Task: estimate the HSE06+D3(BJ)//r²SCAN+rVV10 result for a cluster of 6 tin atoms on a silanized, (101)-oriented α-cristobalite SiO₂ substrate with 2.4 trimethylsilyloxy and 2.4 OH groups per square nanometre (best structure from the search, no reaction with the substrate) (remark: the same calculation in r2SCAN+rVV10 missed its lab check; may include a change of the surface itself; includes a change of depth between the clusters).
Answer: fragmentation energy into adsorbed clusters of 4 and 2 atoms 3.46 eV

Task: estimate the HSE06+D3(BJ)//r²SCAN+rVV10 result for W6 cluster adsorbed on the clean (001) surface of monoclinic WO₃ (best structure from the search, no reaction with the substrate) (remark: the same calculation in r2SCAN+rVV10 missed its lab check; includes a change of depth between the clusters; rests on an intact structure that is metastable against reacting with the surface).
Answer: fragmentation energy into adsorbed clusters of 4 and 2 atoms 1.73 eV